DFT results

At the HISS level, HfTiAsP (P-3m1) shows a DOS within ~0.4 eV of E_F of 0.231 states/eV per atom.

At the HSE06 hybrid DFT level, the Sb_{Se} defect in CuGePSe (R3m, No. 160) (1 of 13 replaced) shows a DOS within ~0.4 eV of E_F of 0.148 states/eV per atom.

According to SOGGA, the O_{i}⁰ defect in HfTa3C2 (P63/mmc, No. 194) (48-atom supercell) has a DOS within ~0.4 eV of E_F of 0.549 states/eV per atom.

According to GGA-PBEsol, the Zn_{Pt} defect (4-fold site) in Pd3Pt2NiGe3 (Pm, No. 6) (1 of 8 replaced) has a DOS within ~0.4 eV of E_F of 0.205 states/eV per atom.

At the r2SCAN+SOC level, Ta substituting for Y in Y2Al3Si2 (C2/m) (1 in 8) shows a DOS within ~0.4 eV of E_F of 0.269 states/eV per atom.

According to HSE06+D3(BJ), ZnC (P-3m1, No. 164) (remark: doubtful) has a DOS within ~0.4 eV of E_F of 0.161 states/eV per atom.

According to r2SCAN meta-GGA, a neutral Rh-on-Ni antisite (next to 4 Nb, 2 Ni and 6 Rh) in Nb2Rh3Ni3 (Pmmm) (32-atom cell) has a DOS within ~0.4 eV of E_F of 0.618 states/eV per atom.

According to DFT-LDA, the Pd_{Ta} defect (site 2 of 2) in 6R-tantalum diselenide (1 of 8 replaced) has a DOS within ~0.4 eV of E_F of 0.376 states/eV per atom.

At the GGA-PBEsol level, Ca3CoRhO6 (R-3c, No. 167) (remark: doubtful: the run may have ended in a false, metastable or unconverged electronic or spin state) shows a DOS within ~0.4 eV of E_F of 0.448 states/eV per atom and a spin polarization P close to the Fermi level of -57.49 %.

At the DFT-LDA level, the Au_{Zn} defect (site 2 of 5) in Ca2Zn7Ga (P-4m2, No. 115) (with 7.14% gold) shows a DOS within ~0.4 eV of E_F of 0.387 states/eV per atom.

According to GGA-PBEsol, Sn substituting for Al (next to 3 Ni and 3 Pd) in Zr2PdNi3Al2 (P3m1) (1 in 8) has a DOS within ~0.4 eV of E_F of 0.612 states/eV per atom.

According to GGA-PBEsol, Al4Hf2ZrC6 (R3m, No. 160) has a DOS within ~0.4 eV of E_F of 0.138 states/eV per atom.